First-principles data

With DFT-r2SCAN, we obtain for fcc Al Σ3(111)[1-10] symmetrical tilt grain boundary with Zr solute (solute on a boundary-plane Al site, areal density one per 0.83 nm²) (remark: this method missed its lab check; may depend on the cell's size) a segregation energy ΔE_seg from a bulk Al substitutional site (negative if bound) of -0.10 eV.